Computed values

compound; space group; system; method; remark; result
La21Fe8C12Bi7(110) surface; No. 225; terminated by 2 Bi, with 2 La and 4 La beneath; r2SCAN meta-GGA; -; direction-averaged surface stress (tensile positive) 0.7 N/m
BaNb7O9; No. 123; dilute Co impurity; r2SCAN meta-GGA; "it replaces Nb; with a chemical potential of -0.13 eV for the replaced atom"; solution energy relative to the elemental solute 1.74 eV
Ge4Se3S; Pmn21; (110) surface, ending in Se over Ge; r2SCAN meta-GGA; -; out-of-plane displacement of outer selenium atoms (positive away from the slab centre) -0.01 Å
Cu2BeSiSe4; No. 121; Cu vacancy; DD-RSH-CAM; -; "ε(0/-) − Ev 0.08 eV; Ec − ε(0/-) 2.02 eV"
La2Ni3(110) surface; No. 64; LaNi-terminated, with LaNi beneath; r2SCAN meta-GGA; -; E_vac − EF 2.68 eV
NaSmSe2; No. 166; Mg substitutional on Sm; r2SCAN+rVV10 with HSE06 band edges; -; "number of unpaired non-4f electrons (q = +1) 0.00; number of unpaired non-4f electrons (q = 0) 1; number of unpaired non-4f electrons (q = -1) 0.00"
La2OSeF2(10-17) surface; No. 166; F-terminated, with O beneath; r2SCAN meta-GGA; -; calculated surface electronic gap 2.70 eV
BaZnSi(0001) surface; No. 194; terminated by half a plane of Ba, with ZnSi beneath; r2SCAN meta-GGA; -; out-of-plane displacement of outer barium atoms (positive away from the slab centre) -0.41 Å